formula; space group; case; functional; remark; Seebeck coefficient at 900 K (doping 1e+18 per cm³) [μV/K]; Seebeck coefficient at 900 K (doping 1e+19 per cm³) [μV/K]; Seebeck coefficient at 900 K (doping 1e+20 per cm³) [μV/K]
cubic MgCd₃O₄; P4̄3m; conduction electrons; r2SCAN + spin-orbit coupling; The undoped crystal's own electrons and holes change the coefficient by 10 μV/K or more up to 10¹⁸ per cm³ at 900 K, and the second set's often at heavier doping and lower temperature too. Those values hang on the gap, and on giving electrons and holes the same relaxation time. r2SCAN usually makes a gap too narrow. HSE06 gives these bands a gap of 1.83 eV; -363; -238; -93